[r2SCAN+U] rhombohedral K₂TlNi₃F₁₂ in R3̄m: plasma frequency = 0.33 eV, rms band velocity at the Fermi level = 2.05 ×10⁵ m/s, figure of merit ρ_0λ = 948 ×10⁻¹⁶ Ω m², min. plasma freq. = 0.05 eV, Drude plasma energy (maximum over directions) = 0.41 eV, ρλ along the most favorable axis = 640 ×10⁻¹⁶ Ω m²